Calculations on TiTa2Nb3 (P4/mmm) with PET-OMAD-S (machine-learned potential) yield a lowest optical phonon at the zone centre (negative if imaginary) of 51.63 cm⁻¹. Calculations on Pd3Zn (Pm-3m) (+0.75% biaxial strain in the (001) plane) with HSE12 yield a lowest optical phonon at the zone centre (negative if imaginary) of 127.2 cm⁻¹. Calculations on cubic Y2ZnIn (#225) (+1.5% biaxial strain parallel to (110)) with GGA-PBEsol yield a lowest optical phonon at the zone centre (negative if imaginary) of 96.32 cm⁻¹. With r²SCAN, we obtain for orthorhombic calcium indate (CaIn2O4) (#63) (+0.5% biaxial strain parallel to (100)) a lowest optical phonon at the zone centre (negative if imaginary) of 54.12 cm⁻¹. Calculations on orthorhombic TiV2Ga3 (#65) (uniaxial strain ε = +2.4% along [010]) with GGA-PBEsol yield a lowest optical phonon at the zone centre (negative if imaginary) of 170.7 cm⁻¹. Calculations on orthorhombic ZrNbWPd (#71) with r²SCAN yield a lowest optical phonon at the zone centre (negative if imaginary) of 55.77 cm⁻¹. Calculations on HgZnTe2 (P3m1) with r²SCAN yield a lowest optical phonon at the zone centre (negative if imaginary) of 17.09 cm⁻¹. Calculations on monoclinic GeCu2O4 (#15) with GGA-PBEsol yield a lowest optical phonon at the zone centre (negative if imaginary) of 96.10 cm⁻¹. Calculations on tetragonal ScAlN2 (#123) (at p = 1.5 GPa) with GGA-PBEsol yield a lowest optical phonon at the zone centre (negative if imaginary) of 193.2 cm⁻¹. Calculations on rhombohedral NaRuPb2O6 (#146) with r²SCAN yield a lowest optical phonon at the zone centre (negative if imaginary) of 78.86 cm⁻¹. With GGA-PBEsol, we obtain for orthorhombic HfNbCN (#51) a lowest optical phonon at the zone centre (negative if imaginary) of 136.0 cm⁻¹, an electron-phonon coupling constant λ of 0.523 and an electrons' mean free path at 300 K of 5.740 nm. With MACE-MPA-0 (machine-learned potential), we obtain for cubic BaSrYAsO6 (#216) a lowest optical phonon at the zone centre (negative if imaginary) of -43.94 cm⁻¹.